[r2SCAN+rVV10] orthorhombic silicon diselenide (Ibam, orthorhombic), (100) face, Se termination above Si: outer atoms move out from slab middle (Se) = 0.05 Å
[DFT (r2SCAN)] Cs3(HSeO4)(SeO4) (P21/m), (101) surface, ending in 2 O (out of SeO2) over Cs, Se (out of SeO2) and O: outer atoms move out from slab middle (O) = -0.06 Å
[DFT (r2SCAN)] LuCuO2 (R-3m, rhombohedral), (01-12) face, O termination above LuCu: outer atoms move out from slab middle (O) = -0.12 Å
[r2SCAN+rVV10] BiInS3 (Pnma, orthorhombic), (103) face, S termination above 3 S: outer atoms move out from slab middle (S) = -0.05 Å
[DFT (r2SCAN)] alpha-manganese arsenide, (10-12) face, As termination above 2 Mn: outer atoms move out from slab middle (As) = 0.01 Å
[DFT (r2SCAN)] HfTi3O8 (P-1, triclinic), (01-1) face, TiO termination above a half layer of O and 2 O: outer atoms move out from slab middle (O) = -0.43 Å, outer atoms move out from slab middle (Ti) = -0.80 Å
[DFT (r2SCAN)] ScPtIn (P-62m, hexagonal), (10-10) face, a half layer of ScPtIn termination above In: outer atoms move out from slab middle (In) = 0.25 Å, outer atoms move out from slab middle (Pt) = -0.25 Å, outer atoms move out from slab middle (Sc) = -0.47 Å
[DFT (r2SCAN)] Cs2Na3TlO4 (P21/c), (011) surface, ending in O over Na: outer atoms move out from slab middle (O) = -0.51 Å
[DFT (r2SCAN)] Pd4Si (Cmmm, orthorhombic), (001) face, a half layer of Pd termination above Pd2Si: outer atoms move out from slab middle (Pd) = -0.17 Å
[r2SCAN+rVV10] Ba2P7Cl (P21/m), (010) surface, ending in half a plane of P over P, Ba2P3Cl, P, 2 P and P: outer atoms move out from slab middle (P) = 0.11 Å
[DFT (r2SCAN)] Ag2B2SeS3 (C2, monoclinic), (20-1) face, a half layer of Se termination above B: outer atoms move out from slab middle (Se) = -0.16 Å
[r2SCAN+U] BaCaVO(PO4)2 (P2_1/c, monoclinic), (10-2) face, Ba termination above O: outer atoms move out from slab middle (Ba) = -0.38 Å
[DFT (r2SCAN)] LaRuBN (P4/nmm, tetragonal), (001) face, N termination above La: outer atoms move out from slab middle (N) = -0.01 Å
[r2SCAN+U] NaMnF4 (P2_1/c, monoclinic), (10-1) face, F termination above F and NaMn: outer atoms move out from slab middle (F) = -0.01 Å
[DFT (r2SCAN)] double perovskite lanthanum zinc titanate, (010) face, O termination above O and La: outer atoms move out from slab middle (O) = -0.27 Å
[DFT (r2SCAN)] rock salt barium oxide (Fm-3m, cubic), (100) face, BaO termination above BaO: outer atoms move out from slab middle (O) = -0.18 Å, outer atoms move out from slab middle (Ba) = -0.03 Å